r2SCAN+DMFT at 600 K run on orthorhombic Mn2Fe5GaN8 (Cmm2) finished: magnetic ions' share of the states at the poorer edge of the gap by DMFT, taken as 0 if there is no gap or a wide band sets it = 0.00 %
r2SCAN+DMFT at 600 K with a fixed double counting run on cubic PdAsS (P2_13) finished: magnetic ions' share of the states at the poorer edge of the gap by DMFT, taken as 0 if there is no gap or a wide band sets it = 0.00 %